Simulation summary

zinc-blende GaP, Te_P, substitution level 1/16 | SCAN | calculated widest gap near the Fermi level 1.566 eV | calculated gap between filled and empty levels 0.000 eV; vs observed: GaP (F-43m): band gap = 2.24 eV (p-type)
Ge2N2O (space group Cmc2_1, no. 36), neutral V_O, 30 atoms per supercell | HSE06@PBE | calculated widest gap near the Fermi level 3.882 eV | calculated gap between filled and empty levels 3.882 eV
NaInSe2 (space group R-3m, no. 166), Ti_In, 25% Ti substitution | PBEsol (remark: doubtful: the moment doesn't fit the electron count, so bands are partly filled on this k-mesh) | calculated widest gap near the Fermi level 0.626 eV | calculated gap between filled and empty levels 0.000 eV
ordered Sn1.5Si1.5N4 (space group P-6, no. 174), neutral V_N (next to 2 Si), 28 atoms per supercell | LDA (remark: doubtful: the cell's symmetry or starting geometry may have kept it from a lower structure) | calculated widest gap near the Fermi level 0.310 eV